- a-In–Ga–Zn–O with cation ratio In:Ga:Zn = 4:1:1, In atom (with a share of the trapped electrons; neighbours O at 2.14, 2.15, 2.20 and 2.22 Å; nearest metal In at 3.02 Å; 1.61 Å from the defect) at an O vacancy (charge 0; the missing O was bonded to 4 In; nearest metals In at 1.6 Å, In at 2.0 Å, In at 2.2 Å, In at 2.6 Å and Ga at 3.7 Å): r2SCAN (remark: such values missed their lab check, which had only other elements; a learned potential made the glass; it may ionize in a larger cell) ¹¹⁵In C_Q 192 MHz, ηQ 0.77
- H2O adsorbed on the nitrogen-terminated (10-11) face of epsilon-phase TaN: optB88-vdW//rev-vdW-DF2 (remark: the same calculation in rev-vdW-DF2 missed its lab check) adsorption energy E_ads (negative = bound) -1.31 eV
- bare Ru(0001), O atom (bonded to C and Hf) of intact adsorbed Hf(OMe)4, coverage 0.99 per nm²: r2SCAN+rVV10 oxygen–carbon bond length 1.40 Å, oxygen–hafnium bond length 1.92 Å, vertical offset Δz from the highest non-H atom of the pre-adsorption surface 3.9 Å
- the reaction Cu(P(CH3)3)(acac)* → Cu(CH3C(O)CHC(CH2)O)(P(CH3)3)* + H* on Al-terminated θ-CuAl2(001), acac: acetylacetonate: optB88-vdW//rev-vdW-DF2 (remark: the same calculation in rev-vdW-DF2 missed its lab check; a bond is so stretched that an adsorbate may be little more than its pieces; a reactant or product has no intact minimum) transition-state energy relative to the adsorbed reactant 1.79 eV
- tetragonal (P42/nmc) HfO2 with N on 3.12% of the anion sites and F on 3.12% of the anion sites, stress-free, Hf32O60N2F2 cell: PBEsol (remark: not checked against measurements; the tetragonal cell is distorted, and is tetragonal only on average) minimum pseudocubic lattice parameter 5.054 Å, intermediate pseudocubic lattice parameter 5.085 Å, largest of the three pseudocubic cell lengths 5.182 Å
- gas-phase reaction IrCp(C2H4)(CO) → IrCp(CO) + C2H4: ωB97M-V//PBE0-D3(BJ) (remark: not checked against measurements; a ground state's spin is unsure) bond strength as the dissociation enthalpy at T = 298 K 246.9 kJ mol⁻¹, ΔrG (298 K, 1 bar) 193 kJ mol⁻¹, ΔrG (500 K, 1 bar) 156 kJ mol⁻¹, ΔrG (700 K, 1 bar) 120 kJ mol⁻¹
- zinc-blende InP, C substituting for In (C(In)), q = +1: PBEsol C–P distance to the 4 nearest P neighbors 1.99 Å, C–P bond-stretching force constant (4 nearest P neighbours) 3.8 eV/Å²
- rhombohedral LaAlO3 (space group R-3c), N migration by the interstitial mechanism, path: the lowest for long-range travel, charge -1: HSE06 (remark: not checked against measurements) migration barrier Em 1.39 eV
- nitrogen substituting for oxygen in amorphous indium zinc oxide with In:Zn = 1:1, O site, originally CN = 4 with r(O–In) = 2.10, 2.14, 2.17, 2.18 Å: DD-PBE0 (remark: a learned potential made the glass; not checked against measurements, and a related check on crystals missed; one site in one model) energy of the oxygen vacancy filling reaction with half a molecule of N2 (defect charge 0 unfilled and -1 filled, Fermi level at the conduction band minimum, negative if favoured) 0.46 eV, energy of the oxygen vacancy filling reaction with half a molecule of N2 (defect charge +2 unfilled and -1 filled, Fermi level at the conduction band minimum, negative if favoured) 0.55 eV
- free pair of neutral cobalt and tungsten atoms, lowest-energy state found, zero impact parameter, as a function of c.m. collision energy: scalar-relativistic PBE0 (remark: not checked against measurements; lacks spin-orbit coupling, which matters here) internuclear separation at closest approach for E = 1 eV 1.735 Å, internuclear separation at closest approach for E = 3 eV 1.615 Å, internuclear separation at closest approach for E = 10 eV 1.446 Å, internuclear separation at closest approach for E = 30 eV 1.265 Å, internuclear separation at closest approach for E = 100 eV 1.048 Å
- dissociation of adsorbed SiN into adsorbed N and Si on the Al-terminated γ-TiAl(110) surface: rev-vdW-DF2 (remark: this method missed its lab check) transition-state energy relative to the adsorbed reactant 0.29 eV
- a regular O atom near the interface of amorphous HfO2 on amorphous In3GaZn2O8, 0.1 Å into the amorphous HfO2 from interface 2, total charge +1, reaction: O-H → H on another O, sought towards the channel's middle: HISS (remark: one path at one site in one model; an end point may not be fully relaxed; may include a change elsewhere in the stack; not checked against measurements) forward energy barrier 0.24 eV, back-reaction barrier, Eb,rev 0.88 eV, energy of the final state relative to the initial state -0.64 eV
- tetragonal polymorph of ZrO2 (P42/nmc) with carbon replacing 6.25% of the host cations, no applied stress, one SQS realization with cell contents Zr30C2O64: PBEsol (remark: the same calculation in r2SCAN+rVV10 missed its lab check; the tetragonal cell is distorted, and is tetragonal only on average) relative energy (polar Pca2_1 phase = 0) 9.4 meV per formula unit
- hydroxyl-covered (0001) face of alpha-Al2O3 bearing 15.3 bridged OH groups per square nanometre, surface O atom (bonded to 2 Al, and to Al of the adsorbate; accepting an H bond from O; 0.1 Å above the adsorbate-free surface's top heavy atom) beside the adsorbed product of the step O-SiMe3* + Al2Me6 → O-Al2Me5* + SiMe4 (earlier: SiMe3(NMe2) binds at O-H and loses NMe2 as HNMe2), adsorbate coverage of 0.73 per nm²: r2SCAN ΔSCF on r2SCAN+rVV10 geometries (remark: its lab check passed, but had no case like this; the product may have lower forms) EB(O 1s) (adsorbate-free surface E_vac = 0, calibrated to one experimental line) 534.11 eV, O 1s core-level shift with respect to the substrate line -0.13 eV, O 1s core-level shift excluding final-state screening, relative to the same line of the substrate -0.39 eV, final-state term of ΔEB(O 1s) relative to the substrate peak 0.26 eV
- bare molybdenum(110), reaction CF3COOH → C2OF3* + O* + H* (in which further bonds part too), 1.12 nm² surface unit cell, gas-phase pressure of 10 Pa: transition-state theory on optB88-vdW//r2SCAN+rVV10 (remark: r2SCAN+rVV10 missed its lab check on sticking probabilities; other bonds change too) log kb (base 10, backward reaction, s⁻¹) at 250 °C -17.8
- SiCl4 adsorbed on bare C(100)-(2×1), symmetric-dimer reconstruction, molecularly adsorbed at 0.99 per nm²: r2SCAN+rVV10 (remark: this method missed its lab check; a lower magnetic state wasn't used; at best metastable, as a reacted form is lower in r2SCAN+rVV10) adsorption energy (negative if bound) -0.44 eV